RPBE run on Zr diffusion along the [1-210] symmetric tilt boundary with a (10-11) boundary plane in hcp Ru (remark: the same calculation in r2SCAN missed its lab check) finished: migration barrier of the pair of substitutional Zr and a vacancy on Ru sites (along [1-210]) = 1.96 eV, migration barrier of the pair of substitutional Zr and a vacancy on Ru sites (along [10-1-2]) = 2.78 eV